| Compound | Space group | Functional | Remark | Formation energy referenced to the C2/m phases of Y₂Sc₃N₅ and Ga₂Sc₃N₅ [meV per atom] |
|---|---|---|---|---|
| Y₃GaSc₆N₁₀ | #6 | LDA | doubtful: it includes the strain energy of another functional's geometry | 24.63 |
| YGa₃Sc₆N₁₀ | #6 | LDA | doubtful: it includes the strain energy of another functional's geometry | 31.29 |
| YGaSc₃N₅ | #8 | TPSS | doubtful: it includes the strain energy of another functional's geometry | 32.00 |